1. NbSi4C5 (space group I-4m2, #119): DFT-PBEsol calculated band gap 0.0 eV
2. InGa2Sb3 (space group P3m1, #156): PET-OMat-S (machine-learned potential) bulk modulus 40 GPa